Task: estimate the r2SCAN+rVV10 result for a free-standing (111) film of 8 cation layers cut from monoclinic (P21/c) ZrO2 (bare) (remark: this method missed its lab check).
Answer: relative change in interlayer spacing from the bulk value for cation layers 1 and 2 (layer 1 at the surface, mean of the two faces) -0.2 %, relative change in interlayer spacing from the bulk value for cation layers 2 and 3 (layer 1 at the surface, mean of the two faces) 0.2 %, relative change in interlayer spacing from the bulk value for cation layers 3 and 4 (layer 1 at the surface, mean of the two faces) 0.1 % and relative change in interlayer spacing from the bulk value for cation layers 4 and 5 (layer 1 at the surface, mean of the two faces) 0.1 %

Task: estimate the r2SCAN+rVV10 result for MeOH adsorbed on α-cristobalite SiO2(101) with 4.9 Si-CH3 per nm² (undissociated, 0.61 molecules/nm²).
Answer: Q_Bader(adsorbate), net -0.01 e and adsorption-induced vacuum level shift 0.04 eV

Task: estimate the binary-encounter-Bethe (BEB) theory on Hartree-Fock orbitals with an ωB97M-V threshold result for gaseous GeCl2(CO) (name: carbonyldichlorogermanium) (remark: not checked against measurements).
Answer: k_ion (Maxwellian electrons, kBT = 2 eV) 2.6e-16 m³/s, k_ion (Maxwellian electrons, kBT = 3 eV) 2.3e-15 m³/s, k_ion (Maxwellian electrons, kBT = 5 eV) 1.6e-14 m³/s and k_ion (Maxwellian electrons, kBT = 10 eV) 8.4e-14 m³/s

Q: What does HSE06 on r2SCAN+rVV10 geometries give for layered hexagonal phase of AlN containing calcium at 8.33% and silicon at 8.33% of the cation sites, constrained to stay flat (film constrained in plane to the (0001) net of the wurtzite phase, equibiaxial strain 0%, alloy modeled by one Al40Ca4Si4N48 SQS) (remark: this method missed its lab check)?
A: The calculated bandgap (counting any defect levels) is 4.26 eV.

Task: estimate the r2SCAN+rVV10 result for an unsupported 5-cation-layer (111) slab cleaved from ferroelectric o-HfO2 (Pca21) (polar axis c, with 1 × (O²⁻ added on the positive face and O²⁻ taken off on the negative face) per 45 Å² cell) (remark: not checked against measurements).
Answer: mean M–(μ_2-O) bond distance on the face with negative bound charge 1.99 Å, ⟨q_Bader⟩ of O bound to 2 cations at the P− face -1.30 e, mean M–(μ_3-O) bond distance on the face with negative bound charge 2.18 Å, ⟨q_Bader⟩ of O bound to 3 cations at the P− face -1.35 e, mean M–(μ_4-O) bond distance on the face with negative bound charge 2.19 Å and ⟨q_Bader⟩ of O bound to 4 cations at the P− face -1.35 e

Q: What does r2SCAN+rVV10 give for MoOCl4 on the 0.5 ML threefold-O (2×1) precovered W(110) surface (undissociated, 0.88 molecules/nm²) (remark: partly dissociated, with a bond stretched by over 18%; at best metastable, as a reacted form is lower in r2SCAN+rVV10; a bond of the surface opens)?
A: The Q_Bader(adsorbate), net is -1.54 e and the ΔΦ_ads is 0.82 eV.

Q: What does ωB97M-V//ωB97X-D3(BJ) give for the reaction SnCl(OH)3⁺(g) → Sn(OH)3(g) + Cl⁺(g) (remark: not checked against measurements)?
A: The 0 K dissociation energy is 5.97 eV.

Q: What does r2SCAN with half a core hole give for an O atom (of a hydroxyl; neighbours Zn at 1.94 Å (which has 4 O), In at 2.13 Å (6 O), In at 2.31 Å (5 O); H at 1.046 Å; 1.05 Å from the defect) at interstitial H (charge +1; as a hydroxyl; nearest metals Zn at 2.3 Å, Zn at 2.4 Å, In at 2.6 Å, In at 2.6 Å and In at 2.8 Å) in amorphous multicomponent oxide with In, Ga and Zn cations in a mole ratio of 3:1:2 (remark: such values missed their lab check; a learned potential made the glass)?
A: The O K-edge XAS onset shift vs. the same atom in the defect-free structure is 2.23 eV and the shift of the intensity-weighted mean energy of the O K-edge absorption vs. the same atom with the defect absent is 1.59 eV.